Calculated properties

AgSb3 (R-3m), neutral Ag vacancy, 52-atom cell, Sb-rich; PET-OMat-S (machine-learned potential); defect formation energy 0.61 eV
Tl₂SiSe₃ (#2), neutral Se vacancy defect (site 1 of 3), supercell size: 36 atoms, reference: pure elements; HSE (remark: doubtful: it includes the strain energy of another functional's geometry); defect formation energy 2.04 eV
In₄CuAu (#123), neutral Au vacancy defect, supercell size: 24 atoms, reference: pure elements; r²SCAN; defect formation energy 1.30 eV
MgZr4InC2 (P-6m2), neutral Mg-on-Zr antisite (site 2 of 2), 32-atom cell, from the pure elements; r2SCAN+SOC (remark: doubtful: it includes the strain energy of another functional's geometry); defect formation energy 1.73 eV
PbSn5Se6 (C2/m), neutral F interstitial, 36-atom cell, from the pure elements; SevenNet-l3i5 (machine-learned potential); defect formation energy -2.62 eV
HfN (P63/mmc), neutral N interstitial, 36-atom cell, N-rich; BLYP (remark: doubtful: it includes the strain energy of another functional's geometry); defect formation energy 3.66 eV
Zn₂CdBeS₄ (#8), neutral S vacancy defect (site 6 of 8), supercell size: 32 atoms, reference: pure elements; r2SCAN+D3(BJ)-ATM (remark: doubtful: it includes the strain energy of another functional's geometry); defect formation energy 3.63 eV
AlPd₆Y (#123), neutral H in an interstitial position, supercell size: 32 atoms, reference: pure elements; r²SCAN; defect formation energy -0.34 eV
Nb2Mo3S7Se3, neutral Nb-on-Se antisite (site 2 of 3) in a sheet, 30-atom cell, from the pure elements; PET-OMAD-S (machine-learned potential); defect formation energy 3.36 eV
Pb2CdSnS4 (Pmm2), neutral S vacancy (site 2 of 4), 32-atom cell, from the pure elements; GGA-PBEsol; defect formation energy 2.25 eV
CoY₂LaSr (#123), neutral antisite Y on the Sr sublattice, supercell size: 30 atoms, reference: pure elements; HSE (remark: doubtful: it includes the strain energy of another functional's geometry); defect formation energy 0.00 eV
ordered LiTa₀.₅Nb₀.₅O₃ (#25), neutral antisite Nb on the Ta sublattice, supercell size: 40 atoms, reference: pure elements; r²SCAN; defect formation energy 0.71 eV
PtCoF₆ (#163), neutral Pt vacancy defect, supercell size: 48 atoms, reference: pure elements; r2SCAN+rVV10 (remark: doubtful: it includes the strain energy of another functional's geometry); defect formation energy 3.11 eV
Ni₄TaP₂ (#136), neutral Ni vacancy defect, supercell size: 28 atoms, reference: pure elements; SOGGA (remark: doubtful: it includes the strain energy of another functional's geometry); defect formation energy 1.25 eV
NbTi2Si3C6 (P3m1), neutral Nb-on-Si antisite (site 1 of 3), 48-atom cell, from the pure elements; HSE (remark: doubtful: it includes the strain energy of another functional's geometry); defect formation energy 0.62 eV
PdTiMg (#129), neutral Mg vacancy defect, supercell size: 54 atoms, reference: pure elements; GGA-PBEsol (remark: doubtful); defect formation energy 1.57 eV